[HSE06@PBE] Ga2SeS (P3m1), two-dimensional structure, 2L (remark: doubtful): ionization energy = 6.3 eV
[BLYP] V2MnFe (P4/mmm): density of states N(E) averaged over approximately EF ± 0.2 eV = 0.940 states/eV per atom, mean Fermi velocity ⟨vF⟩ = 2.610 10⁵ m/s, spin polarization near the Fermi level = 44.58 %, maximum local spin moment = 0.776 μ_B
[PET-OMat-S (machine-learned potential)] ZrNbB4 (Immm): Hill-averaged shear modulus GH = 218.8 GPa, Hill-averaged Young's modulus = 508.0 GPa, maximum zone-centre vibrational frequency of the computational cell = 773.0 cm-1, ΔE_mix vs. P6/mmm ZrB2 and P6/mmm NbB2 = -19.39 meV per atom, Poisson's ratio from the Hill-averaged bulk and shear moduli = 0.161, longitudinal sound velocity vl (polycrystalline) = 9.180 km s⁻¹
[DFT-PBEsol] AgCrS2 (R3m), (0001) biaxial strain, ε∥ = -2%: unit cell dimension a = 3.406 angstrom, length of lattice vector c = 20.32 angstrom; vs measured: unstrained AgCrS2 (rhombohedral, R3m): a = 3.496, c = 20.53 Å
[DFT-PBEsol] MgZn2S3 (0 1 0) (Cc), 11.5-Å-thick slab: ionization energy = 5.9 eV
[MACE-MPA-0 (machine-learned potential)] ZrSiC2 (P3m1), V_Zr^× center (site 1 of 3), pure-element reservoirs, 36-atom supercell: energy of formation = 5.7 eV
[DFT-PBE] CuNiTe2 (10-10) (P-3m1), 3.6-Å-thick slab: work function Φ = 4.5 eV
[HSE06@PBE] ZrS2 (0 0 1) (P21/c), 12.4-Å-thick slab: conduction band minimum below the vacuum level = 3.9 eV
[DFT-PBEsol] wurtzite MgO: unit cell dimension a = 3.301 angstrom, length of lattice vector c = 5.015 angstrom, ρ = 2.828 g/cm^3, mean nearest-neighbour (NN) spacing = 1.974 angstrom, average distance between Mg and its 4 nearest neighbours = 1.979 angstrom; vs measured: MgO (Fm-3m): density = 3570 kg/m³, or 3.57 g/cm³ (323 to 373 K)
[DFT-PBE] Sr2TiSnO6 (1 0 0) (I4/m), 8.5-Å-thick slab: surface energy σ = 1.0 J/m^2
[rSCAN] LaAlO3 (Imma), Bi_La center, site fraction 1/8 (remark: doubtful: it includes the strain energy of another functional's geometry): ΔE_sub = 7.0 eV
[LAK] PbCaO2 (1 0 0) (Pmma), 7.4-Å-thick slab: ionization energy = 3.4 eV